Calculated properties

- CsLaIn$_{2}$Br$_{6}$ (R3), Cs$_{i}$[0], cell size N$_{atoms}$ = 30: PBEsol largest shift of a host atom 0.866 Å
- MoSn$_{3}$S$_{4}$Te$_{4}$ (Cm), Mo$_{i}$[0], cell size N$_{atoms}$ = 24: r²SCAN largest shift of a host atom 0.810 Å